{"compound": "MgZn2SeTe2", "space_group": "No. 156", "method": "PBEsol", "hole effective mass m_h* harmonically averaged over directions [m_0]": 0.243}
{"compound": "ordered Mg0.5Cd0.5SnSb2", "space_group": "No. 82", "method": "r2SCAN", "hole effective mass m_h* harmonically averaged over directions [m_0]": 0.073}
{"compound": "Rb2Pt3S4", "space_group": "Fmmm", "system": "-3% biaxial strain in the (001) plane", "method": "PBEsol", "remark": "doubtful", "hole effective mass m_h* harmonically averaged over directions [m_0]": 1.584}
{"compound": "COSe", "space_group": "No. 160", "system": "+4.5% equibiaxial strain in (10-10)", "method": "GLLB-SC", "remark": "doubtful", "hole effective mass m_h* harmonically averaged over directions [m_0]": 3.003}
{"compound": "C4Cl3CoO4Ge", "space_group": "No. 146", "system": "P = 1.5 GPa", "method": "rev-vdW-DF2", "remark": "doubtful", "hole effective mass m_h* harmonically averaged over directions [m_0]": 6.251}
{"compound": "LiLa2FeO6", "space_group": "No. 148", "system": "+0.75% axial strain in the [0001] direction", "method": "HSE06", "remark": "not the ground state", "hole effective mass m_h* harmonically averaged over directions [m_0]": 1.628, "maximum atom-resolved spin moment [μ_B]": 2.715, "energy relative to the unstrained structure [meV atom⁻¹]": 0.432, "uniaxial stress σ (positive in tension) [GPa]": 1.649}
{"compound": "Na2TlPSe4", "space_group": "No. 121", "system": "in the Na2TlPS4 lattice", "method": "r2SCAN", "hole effective mass m_h* harmonically averaged over directions [m_0]": 0.546}
{"compound": "triclinic Ag2Mo2O7", "system": "-1% equibiaxial strain in (100)", "method": "r2SCAN", "remark": "doubtful", "hole effective mass m_h* harmonically averaged over directions [m_0]": 1.938}
{"compound": "C18H10Cl2O2S2", "space_group": "No. 2", "system": "P = 2 GPa", "method": "r²SCAN+D4", "remark": "doubtful", "hole effective mass m_h* harmonically averaged over directions [m_0]": 3.662}
{"compound": "Tl2NbO3F", "space_group": "I4mm", "system": "-1% uniaxial strain along [100]", "method": "r2SCAN", "remark": "doubtful", "hole effective mass m_h* harmonically averaged over directions [m_0]": 1.673}
{"compound": "C22H14N2", "space_group": "No. 14", "system": "P = 2 GPa", "method": "rVV10", "hole effective mass m_h* harmonically averaged over directions [m_0]": 1.837}
{"compound": "SiH2Br2", "space_group": "C2/c", "method": "LDA", "hole effective mass m_h* harmonically averaged over directions [m_0]": 1.647}
{"compound": "Pb2SnTi3O9", "space_group": "No. 123", "system": "P = 6 GPa", "method": "PBEsol", "hole effective mass m_h* harmonically averaged over directions [m_0]": 0.407}
{"compound": "Ti3Si5C8", "space_group": "No. 156", "method": "MGGAC", "remark": "doubtful", "hole effective mass m_h* harmonically averaged over directions [m_0]": 1.157}
{"compound": "ordered SnTe0.125Se0.875", "space_group": "No. 8", "method": "SOGGA", "hole effective mass m_h* harmonically averaged over directions [m_0]": 0.362}
{"compound": "MgAg2SnS4", "space_group": "No. 111", "method": "SCAN", "hole effective mass m_h* harmonically averaged over directions [m_0]": 0.450}
{"compound": "SiC", "space_group": "No. 82", "method": "LMBJ", "remark": "doubtful", "hole effective mass m_h* harmonically averaged over directions [m_0]": 0.540, "measured": "SiC (alpha, wurtzite, P63mc): hole mass 1 m_e (300 K)"}
{"compound": "MgAs2O6", "space_group": "No. 113", "method": "HLE17", "remark": "doubtful", "hole effective mass m_h* harmonically averaged over directions [m_0]": 2.933}
{"compound": "Cs2Te5", "space_group": "C2/m", "method": "r2SCAN", "hole effective mass m_h* harmonically averaged over directions [m_0]": 0.430}
{"compound": "SnClF3", "space_group": "No. 63", "system": "P = 3 GPa", "method": "r2SCAN", "hole effective mass m_h* harmonically averaged over directions [m_0]": 3.188}
{"compound": "LiCdPS4", "space_group": "No. 82", "method": "LDA", "hole effective mass m_h* harmonically averaged over directions [m_0]": 1.028}
{"compound": "ordered MgGe0.5Si0.5O3", "space_group": "No. 9", "method": "r2SCAN", "hole effective mass m_h* harmonically averaged over directions [m_0]": 2.364}
{"compound": "C2Cl4N3P", "space_group": "Cmcm", "system": "-0.5% biaxial strain in the (001) plane", "method": "rev-vdW-DF2", "hole effective mass m_h* harmonically averaged over directions [m_0]": 1.595, "energy relative to the unstrained structure [meV atom⁻¹]": 0.118, "average in-plane normal stress (+ tensile, − compressive) [GPa]": -0.216}
{"compound": "C15H7Cl2N4O2", "space_group": "P21/c", "system": "at 2 GPa", "method": "LDA", "hole effective mass m_h* harmonically averaged over directions [m_0]": 0.862}
{"compound": "zinc blende Si0.5Sn0.5", "system": "(111) plane strained biaxially by +1.5%, remaining dimensions unchanged", "method": "rMS-RPBEl", "hole effective mass m_h* harmonically averaged over directions [m_0]": 0.088, "energy relative to the unstrained structure [meV atom⁻¹]": 5.581, "average in-plane normal stress (+ tensile, − compressive) [GPa]": 2.148}
{"compound": "NaBaHgBi", "space_group": "No. 216", "system": "+1.5% equibiaxial strain in (111)", "method": "PBEsol", "remark": "doubtful", "hole effective mass m_h* harmonically averaged over directions [m_0]": 0.183}
{"compound": "NaLi3O4", "space_group": "P-1", "system": "P-1 order with 56% unlike pairs", "method": "TASK", "hole effective mass m_h* harmonically averaged over directions [m_0]": 2.564}
{"compound": "CaAt2", "space_group": "No. 164", "system": "+3% equibiaxial strain in (0001)", "method": "LDA", "hole effective mass m_h* harmonically averaged over directions [m_0]": 0.548}
{"compound": "HfTiO4", "space_group": "Pc", "method": "PBEsol", "remark": "doubtful", "hole effective mass m_h* harmonically averaged over directions [m_0]": 2.635}
{"compound": "C5H5Cl3Ti", "space_group": "P21/m", "method": "LDA", "remark": "doubtful", "hole effective mass m_h* harmonically averaged over directions [m_0]": 3.994}
{"compound": "Ba2Bi2O5", "space_group": "No. 14", "system": "-0.75% axial strain in the [010] direction", "method": "LDA", "hole effective mass m_h* harmonically averaged over directions [m_0]": 1.453}
{"compound": "Na4LiI5", "space_group": "R-3m", "system": "-2% biaxial strain in the (11-20) plane", "method": "PBEsol", "hole effective mass m_h* harmonically averaged over directions [m_0]": 0.820, "energy relative to the unstrained structure [meV atom⁻¹]": 2.695, "average in-plane normal stress (+ tensile, − compressive) [GPa]": -0.687}